[r²SCAN] (101)-oriented NbFe3Ni12 surface [P4/mmm]: surface energy = 2.72 J/m²
[r²SCAN+rVV10] Fe4Ir [I4/m]: redness a* less yellowness b* = -2.4